{"formula": "HfO2", "sg": "Pca21", "case": "N_{O} center, charge +2, spin 1/2, on the O site with 3 Hf at a mean 2.10 Å, about C1 symmetry, nucleus: Hf with 7 O at 2.03 to 2.42 Å, 3.22 Å from the atom with the most spin", "xc": "DD-PBE0 on HSE06 geometries", "remark": "the electron may be partly the host's own", "net spin on the atom (in its Voronoi cell) [electrons]": 0.008}
{"formula": "HfZrO4", "sg": "Pc", "case": "La_{Zr} center, polar orthorhombic phase, Hf and Zr in alternate (001) planes, charge 0, spin 1/2, about C1 symmetry, nucleus: Hf with 7 O at 2.01 to 2.34 Å, 2.08 Å from the atom with the most spin", "xc": "r²SCAN on HSE06 geometries", "remark": "a lower, rearranged state exists", "net spin on the atom (in its Voronoi cell) [electrons]": -0.010}
{"formula": "zinc-blende SiGe", "sg": "F-43m", "case": "vacancy of Ge next to a vacancy of Si, an ordered alloy, charge +1, spin 1/2, about Cs symmetry, nucleus: Ge with 3 Si at 2.38 to 2.40 Å, 6.11 Å from the atom with the most spin", "xc": "r²SCAN on HSE06 geometries", "net spin on the atom (in its Voronoi cell) [electrons]": 0.266}
{"formula": "4H-SiC", "case": "F_{C}–N_{C}, 4H polytype, charge -1, spin 1/2, on the hexagonal site of C and the quasi-cubic site of C, about C1 symmetry, nucleus: C with 4 Si at 1.87 to 1.93 Å, 4.71 Å from the atom with the most spin", "xc": "r²SCAN on HSE06 geometries", "net spin on the atom (in its Voronoi cell) [electrons]": 0.047}
{"formula": "Si", "case": "Ge_{Si}–N_{Si}, charge 0, spin 1/2, about C3v symmetry, nucleus: Si with 3 Si at 2.34 to 2.35 Å and 1 Ge at 2.37 Å, 2.37 Å from the atom with the most spin, mean of 3 alike", "xc": "PBEsol on HSE06 geometries", "remark": "sensitive to the k-mesh", "net spin on the atom (in its Voronoi cell) [electrons]": 0.034}
{"formula": "alpha-quartz SiO2", "case": "Ge_{Si}–P_{Si}, charge 0, spin 1/2, about C1 symmetry, nucleus: Si with 4 O at 1.60 to 1.62 Å, 3.19 Å from the atom with the most spin", "xc": "DD-PBE0 on HSE06 geometries", "remark": "this charge is never the stable one", "net spin on the atom (in its Voronoi cell) [electrons]": 0.006}
{"formula": "GaP", "case": "O_{P} center, charge 0, spin 1/2, about C3v symmetry, nucleus: Ga with 1 O at 2.00 Å and 3 P at 2.36 to 2.40 Å, 3.74 Å from the atom with the most spin, mean of 3 alike", "xc": "HSE06 hybrid DFT", "net spin on the atom (in its Voronoi cell) [electrons]": 0.031, "net s spin on the atom (in its PAW sphere) [electrons]": 0.003, "net p spin on the atom (in its PAW sphere) [electrons]": 0.014}
{"formula": "beta-Si3N4", "case": "P_{Si}–O_{i}, charge 0, spin 1/2, about Cs symmetry, nucleus: Si with 4 N at 1.72 to 1.73 Å, 1.72 Å from the atom with the most spin, mean of 2 alike", "xc": "PBEsol on HSE06 geometries", "net spin on the atom (in its Voronoi cell) [electrons]": 0.011}
{"formula": "zircon-type HfSiO4", "case": "F_{O} center, charge 0, spin 1/2, about Cs symmetry, nucleus: Si with 4 O at 1.64 to 1.66 Å and 1 Si at 2.66 Å, 2.66 Å from the atom with the most spin", "xc": "r²SCAN on HSE06 geometries", "remark": "this charge is never the stable one", "net spin on the atom (in its Voronoi cell) [electrons]": 0.095}
{"formula": "ZnO", "case": "Cu_{Zn}–v_{Zn}, charge +1, spin 2, about C1 symmetry, nucleus: Cu with 4 O at 1.82 to 1.94 Å, part of the defect and with the most spin", "xc": "PBEsol on HSE06 geometries", "remark": "the ground state is unsure; sensitive to the k-mesh", "net spin on the atom (in its Voronoi cell) [electrons]": 0.810}
{"formula": "Si2N2O", "sg": "Cmc21", "case": "C_{N}–v_{N}, charge -1, spin 1/2, about C1 symmetry, nucleus: Si with 1 O at 1.66 Å, 1 N at 1.75 Å and 1 C at 1.76 Å, 2.99 Å from the atom with the most spin", "xc": "DD-PBE0 on HSE06 geometries", "net spin on the atom (in its Voronoi cell) [electrons]": 0.167}
{"formula": "GaN", "case": "Pt_{Ga} center, charge 0, spin 3/2, about C3v symmetry, nucleus: Pt with 4 N at 2.09 to 2.10 Å, part of the defect and with the most spin", "xc": "r²SCAN on HSE06 geometries", "net spin on the atom (in its Voronoi cell) [electrons]": 1.493}
{"formula": "alpha-Al2O3", "case": "C_{Al}–O_{i}, charge 0, spin 1/2, about C1 symmetry, nucleus: O with 1 C at 1.32 Å and 2 Al at 1.93 to 1.98 Å, 3.45 Å from the atom with the most spin", "xc": "r²SCAN on HSE06 geometries", "remark": "this charge is never the stable one", "net spin on the atom (in its Voronoi cell) [electrons]": 0.035}
{"formula": "anatase (TiO2)", "case": "Cu_{Ti} center, charge +1, spin 2, about Cs symmetry, nucleus: Cu with 6 O at 1.94 to 2.04 Å, part of the defect and with the most spin", "xc": "DD-PBE0 on HSE06 geometries", "remark": "a lower, rearranged state exists", "net spin on the atom (in its Voronoi cell) [electrons]": 1.039}